First-principles data

Crystal  System  Theory  Remark  Result
the aqueous cleavage of the Si-O bond of Si(OH)3-OSi(OH)F2 (a cluster model of SiO2) by water (helped by H3PO4)  3 further explicit waters, etchant at 1 mol/L, associative path  r2SCAN-D4/SMD//B3LYP-D4  this method missed its lab check  common logarithm of the transition-state theory (TST) rate per bond per second in 1 molar etchant at 25 °C 1.0
the aqueous oxidation of the In-As bond of In(OH)2(H2O)-AsH2 (a cluster model of InAs) by Br2  3 further explicit waters, etchant at 1 mol/L, multistep oxidation  ωB97M-V/C-PCM//B3LYP-D4  this method missed its lab check; the change with temperature is unreliable; rough, as its top isn't a saddle; the metal has fewer neighbors than in many solids, so may react far more easily than its film; the metal may hold too few waters; ωB97M-V's barriers on metals are below measured ones  common logarithm of the transition-state theory (TST) rate per bond per second in 1 molar etchant at 80 °C 12.6
the aqueous cleavage of the Al-N bond of Al(OH)2(H2O)-NHAl(OH)2(H2O) (a cluster model of AlN) by acetic acid  3 further explicit waters, etchant at 1 mol/L, a path on which the metal first binds the new group  ωB97M-V/SMD//B3LYP-D4  this method missed its lab check; rough, as its top isn't a saddle; the metal has fewer neighbors than in many solids, so may react far more easily than its film; the metal may hold too few waters; ωB97M-V's barriers on metals are below measured ones; forms with a further bridge, which can be much lower, were left out  common logarithm of the transition-state theory (TST) rate per bond per second in 1 molar etchant at 25 °C 4.3
HF-mediated Ga–As bond scission in the GaAs model cluster Ga(OH)2(H2O)-AsH2 in water  no further explicit waters, etchant at 1 mol/L, a path on which the metal first binds the new group  DLPNO-CCSD(T)/CBS//B3LYP-D4 plus ωB97M-V/SMD solvation  this method missed its lab check; the change with temperature is unreliable; the metal has fewer neighbors than in many solids, so may react far more easily than its film; the metal may hold too few waters; ωB97M-V's barriers on metals are below measured ones  common logarithm of the transition-state theory (TST) rate per bond per second in 1 molar etchant at 80 °C -1.2
splitting of the silicon model compound Si(SiH3)2(OH)-SiH3 at the Si-Si bond by the OH⁻ anion in water  2 further explicit waters, etchant at 1 mol/L, associative path  LC-ωPBE-D3(BJ)/SMD//B3LYP-D4  this method missed its lab check; the change with temperature is unreliable  common logarithm of the transition-state theory (TST) rate per bond per second in 1 molar etchant at 80 °C 3.8
Si–N bond-breaking reaction of Si(NHSiH3)(NH2)2-NHSiH3 (a cluster representing silicon nitride) with HF and H3PO4 in water  3 further explicit waters, etchant at 1 mol/L, its parts already together, associative path  PBE0-D3(BJ)/SMD//B3LYP-D4  this method missed its lab check; the change with temperature is unreliable; probably overstates the barrier, as another protonated group would leave first; ωB97M-V's Si-N barriers are far below those from measured etch rates  per-bond log10 TST rate (rate in s⁻¹) for 1 M preassociated etchant at T = 80 °C 6.7; per-bond log10 TST rate (rate in s⁻¹) for 1 M preassociated etchant at T = 160 °C 8.1
wet-etch step in which HF and H3O⁺ in water jointly break the Ga-O bond of the Ga2O3 cluster model GaCl2(H2O)-OGa(OH)2(H2O)  3 further explicit waters, etchant at 1 mol/L, its parts already together, a path on which the metal first binds the new group  PBE0-D3(BJ)/SMD//B3LYP-D4  this method missed its lab check; the change with temperature is unreliable; rough, as its top isn't a saddle; the metal has fewer neighbors than in many solids, so may react far more easily than its film; the metal may hold too few waters; ωB97M-V's barriers on metals are below measured ones; forms with a further bridge, which can be much lower, were left out  per-bond log10 TST rate (rate in s⁻¹) for 1 M preassociated etchant at T = 80 °C 9.0
Y-O bond-breaking reaction in wet etching of Y silicate by aqueous HF (cluster model Y(OH)2(H2O)-OSi(OH)3)  3 further explicit waters, etchant at 1 mol/L, a path on which the metal first binds the new group  ωB97M-V/C-PCM//B3LYP-D4  this method missed its lab check; the change with temperature is unreliable; the metal has fewer neighbors than in many solids, so may react far more easily than its film; the metal may hold too few waters; ωB97M-V's barriers on metals are below measured ones; forms with a further bridge, which can be much lower, were left out  common logarithm of the transition-state theory (TST) rate per bond per second in 1 molar etchant at 80 °C 6.8
aqueous Si–N cleavage in a silicon nitride cluster model (ring SiF2NH(SiH2NH), site SiF2-NH, etchant HF)  3 further explicit waters, etchant at 1 mol/L, associative path  ωB97M-V/C-PCM//B3LYP-D4  this method missed its lab check; the change with temperature is unreliable; ωB97M-V's Si-N barriers are far below those from measured etch rates  common logarithm of the transition-state theory (TST) rate per bond per second in 1 molar etchant at 80 °C 6.0
the aqueous cleavage of the Si-C bond of Si(OH)3-CH3 (a cluster model of a low-k organosilicate) by water  4 further explicit waters, in pure water, direct path with no adduct  DLPNO-CCSD(T)/CBS//B3LYP-D4 plus ωB97M-V/SMD solvation  this method missed its lab check; the change with temperature is unreliable  log10 of the per-bond transition state theory rate in s⁻¹ at 80 °C in pure H2O -21.2; log10 of the per-bond transition state theory rate in s⁻¹ at 160 °C in pure H2O -16.8
wet-etch step in which HF and H3O⁺ in water jointly break the W-O bond of the WO3 cluster model WO2(OH)-OWO2OH  3 further explicit waters, etchant at 1 mol/L, its parts already together, a path on which the metal first binds the new group  ωB97M-V/C-PCM//B3LYP-D4  this method missed its lab check; the change with temperature is unreliable; rough, as its top isn't a saddle; the metal has fewer neighbors than in many solids, so may react far more easily than its film; the metal may hold too few waters; ωB97M-V's barriers on metals are below measured ones; forms with a further bridge, which can be much lower, were left out  per-bond log10 TST rate (rate in s⁻¹) for 1 M preassociated etchant at T = 80 °C 2.1
the aqueous cleavage of the Si-O bond of Si(CH3)2-O in the ring Si(CH3)2O(SiH2O)2 (a cluster model of a low-k organosilicate) by H3PO4  3 further explicit waters, etchant at 1 mol/L, direct path with no adduct  ωB97M-V/C-PCM//B3LYP-D4  this method missed its lab check; the change with temperature is unreliable  common logarithm of the transition-state theory (TST) rate per bond per second in 1 molar etchant at 80 °C -5.1; common logarithm of the transition-state theory (TST) rate per bond per second in 1 molar etchant at 160 °C -3.7
aqueous oxidation of the Si-B bond of SiH2(OH)-BH3⁻ (a cluster model of boron-doped silicon) by H2O2 with HF  3 further explicit waters, etchant at 1 mol/L, its parts already together, one-step oxidation  PBE0-D3(BJ)/SMD//B3LYP-D4  this method missed its lab check; the change with temperature is unreliable; another of the molecules may react from a side branch more easily; B3LYP-D4 and ωB97M-V disagree, so the saddle may be misplaced  per-bond log10 TST rate (rate in s⁻¹) for 1 M preassociated etchant at T = 80 °C -4.7
wet-etch step in which H3PO4 and H3O⁺ in water jointly break the Si-O bond of the SiO2 cluster model Si(OH)2F-OSi(OH)3  3 further explicit waters, etchant at 1 mol/L, its parts already together, associative path  r2SCAN-D4/SMD//B3LYP-D4  this method missed its lab check  per-bond log10 TST rate (rate in s⁻¹) for 1 M preassociated etchant at T = 25 °C 3.1
wet-etch step in which HF and H3O⁺ in water jointly break the Ti-O bond of the TiO2 cluster model Ti(OH)2F-OTi(OH)3  3 further explicit waters, etchant at 1 mol/L, its parts already together, a path on which the metal first binds the new group  ωB97M-V/C-PCM//B3LYP-D4  this method missed its lab check; the change with temperature is unreliable; the metal has fewer neighbors than in many solids, so may react far more easily than its film; the metal may hold too few waters; ωB97M-V's barriers on metals are below measured ones; forms with a further bridge, which can be much lower, were left out  per-bond log10 TST rate (rate in s⁻¹) for 1 M preassociated etchant at T = 80 °C 1.6
HF-mediated Si–O bond cleavage of Si(OH)3-OH in water  6 further explicit waters, etchant at 1 mol/L, associative path  ωB97M-V/C-PCM//B3LYP-D4  this method missed its lab check; the change with temperature is unreliable  common logarithm of the transition-state theory (TST) rate per bond per second in 1 molar etchant at 80 °C 1.8
Si(OH)2F-CH2SiH3 Si-C bond oxidation by the anion HO2⁻ in aqueous solution, cluster model of SiC or SiCO  3 further explicit waters, etchant at 1 mol/L, multistep oxidation  PBE0-D3(BJ)/SMD//B3LYP-D4  this method missed its lab check; the change with temperature is unreliable  common logarithm of the transition-state theory (TST) rate per bond per second in 1 molar etchant at 80 °C -4.1
aqueous cleavage of the Si-N bond of Si(NHSiH3)2(OH)-NHSiH3 (a cluster model of silicon nitride) by acetic acid  3 further explicit waters, etchant at 1 mol/L, associative path  LC-ωPBE-D3(BJ)/SMD//B3LYP-D4  this method missed its lab check; the change with temperature is unreliable; ωB97M-V's Si-N barriers are far below those from measured etch rates  common logarithm of the transition-state theory (TST) rate per bond per second in 1 molar etchant at 80 °C 2.8
wet-etch step in which aqueous F⁻ breaks the Ti-O bond of the TiO2 cluster model Ti(OH)F2-OTi(OH)3  3 further explicit waters, etchant at 1 mol/L, a path on which the metal first binds the new group  PBE0-D3(BJ)/SMD//B3LYP-D4  this method missed its lab check; the change with temperature is unreliable; the metal has fewer neighbors than in many solids, so may react far more easily than its film; the metal may hold too few waters; ωB97M-V's barriers on metals are below measured ones; forms with a further bridge, which can be much lower, were left out  common logarithm of the transition-state theory (TST) rate per bond per second in 1 molar etchant at 80 °C 8.2
cleavage of the Si–Br bond in Si(SiH3)3–Br (a cluster model of halogen-etched silicon) by HF in aqueous solution  3 further explicit waters, etchant at 1 mol/L, associative path  r2SCAN-D4/SMD//B3LYP-D4  this method missed its lab check; the change with temperature is unreliable  common logarithm of the transition-state theory (TST) rate per bond per second in 1 molar etchant at 80 °C 6.8
aqueous reaction between the OH⁻ anion and Si(SiH3)2(OH)-H (a cluster analogue of silicon) that breaks the Si–H bond  3 further explicit waters, etchant at 1 mol/L, associative path  PBE0-D3(BJ)/SMD//B3LYP-D4  this method missed its lab check; rough, as its top isn't a saddle  common logarithm of the transition-state theory (TST) rate per bond per second in 1 molar etchant at 25 °C 3.3
cleavage of the Si–Cl bond in Si(SiH3)3–Cl (a cluster model of halogen-etched silicon) by HF in aqueous solution  no further explicit waters, etchant at 1 mol/L, direct path with no adduct  DLPNO-CCSD(T)/CBS//B3LYP-D4 plus ωB97M-V/SMD solvation  this method missed its lab check; the change with temperature is unreliable  common logarithm of the transition-state theory (TST) rate per bond per second in 1 molar etchant at 80 °C -12.8
wet-etch step in which aqueous F⁻ breaks the Ge-O bond of the SiGe cluster model GeH2(SiH3)-OH  3 further explicit waters, etchant at 1 mol/L, associative path  r2SCAN-D4/SMD//B3LYP-D4  this method missed its lab check; the change with temperature is unreliable; rough, as its top isn't a saddle  common logarithm of the transition-state theory (TST) rate per bond per second in 1 molar etchant at 80 °C -0.6
the aqueous cleavage of the Si-O bond of Si(OSiH3)F2-OSiH3 (a cluster model of SiO2) by OH⁻  1 further explicit water, etchant at 1 mol/L, associative path  LC-ωPBE-D3(BJ)/SMD//B3LYP-D4  this method missed its lab check; the change with temperature is unreliable; with so few waters the barrier may be far off  common logarithm of the transition-state theory (TST) rate per bond per second in 1 molar etchant at 80 °C 2.7
water-induced Mo–O bond scission in aqueous MoO2(OH)-OMoO2OH (a molecular model of MoO3)  1 further explicit water, in pure water, hydrolysis  LC-ωPBE-D3(BJ)/SMD//B3LYP-D4  this method missed its lab check; the change with temperature is unreliable; the metal has fewer neighbors than in many solids, so may react far more easily than its film; the metal may hold too few waters; ωB97M-V's barriers on metals are below measured ones; forms with a further bridge, which can be much lower, were left out  log10 of the per-bond transition state theory rate in s⁻¹ at 80 °C in pure H2O 6.0; log10 of the per-bond transition state theory rate in s⁻¹ at 160 °C in pure H2O 5.7
the aqueous cleavage of the Si-Si bond of SiH2-Si on an edge of a ten-atom cage cut from silicon and capped with H, as on a (100) face (a cluster model of silicon) by NH2O⁻  3 further explicit waters, etchant at 1 mol/L, associative path  PBE0-D3(BJ)/SMD//B3LYP-D4  this method missed its lab check; the change with temperature is unreliable  common logarithm of the transition-state theory (TST) rate per bond per second in 1 molar etchant at 80 °C 2.5
HF-mediated Si–Ge bond scission in the SiGe model cluster SiH2(GeH3)-GeH3 in water  no further explicit waters, etchant at 1 mol/L, direct path with no adduct  ωB97M-V/C-PCM//B3LYP-D4  this method missed its lab check; the change with temperature is unreliable; ωB97M-V's barriers for Ge and SiGe are far above those from measured etch rates  common logarithm of the transition-state theory (TST) rate per bond per second in 1 molar etchant at 80 °C -17.5
aqueous Si-O scission with OH⁻ as the etching species (SiF3-OSiF3 cluster for SiO2)  3 further explicit waters, etchant at 1 mol/L, associative path  ωB97M-V/C-PCM//B3LYP-D4  this method missed its lab check  common logarithm of the transition-state theory (TST) rate per bond per second in 1 molar etchant at 25 °C 4.8
the aqueous cleavage of the Si-N bond of Si(NH2)2(OH)-NHSiH3 (a cluster model of silicon nitride) by HF  1 further explicit water, etchant at 1 mol/L, associative path  r2SCAN-D4/SMD//B3LYP-D4  this method missed its lab check; the change with temperature is unreliable; probably overstates the barrier, as another protonated group would leave first; ωB97M-V's Si-N barriers are far below those from measured etch rates  common logarithm of the transition-state theory (TST) rate per bond per second in 1 molar etchant at 80 °C 3.2
Si(OSiH3)2(OH)–OH + H2O (aqueous Si–O cleavage assisted by H3PO4, SiO2 cluster model)  3 further explicit waters, etchant at 1 mol/L, associative path  r2SCAN-D4/SMD//B3LYP-D4  this method missed its lab check; the change with temperature is unreliable  common logarithm of the transition-state theory (TST) rate per bond per second in 1 molar etchant at 80 °C 0.6; common logarithm of the transition-state theory (TST) rate per bond per second in 1 molar etchant at 160 °C 0.9
Ga–O bond cleavage in the Ga silicate cluster model [Ga(OH)3-OSi(OH)3]⁻ by OH⁻ in aqueous solution  3 further explicit waters, etchant at 1 mol/L, hydrolysis  ωB97M-V/C-PCM//B3LYP-D4  this method missed its lab check; the change with temperature is unreliable; continuum solvation is poor at so high a charge; the metal has fewer neighbors than in many solids, so may react far more easily than its film; the metal may hold too few waters; ωB97M-V's barriers on metals are below measured ones; forms with a further bridge, which can be much lower, were left out  common logarithm of the transition-state theory (TST) rate per bond per second in 1 molar etchant at 80 °C 7.2
water-induced Si–O bond scission in aqueous SiF3-OSiH3 (a molecular model of SiO2)  no further explicit waters, etchant at 1 mol/L, associative path  DLPNO-CCSD(T)/CBS//B3LYP-D4 plus ωB97M-V/SMD solvation  this method missed its lab check; the change with temperature is unreliable  log10 of the per-bond transition state theory rate in s⁻¹ at 80 °C in pure H2O -6.3; log10 of the per-bond transition state theory rate in s⁻¹ at 160 °C in pure H2O -3.6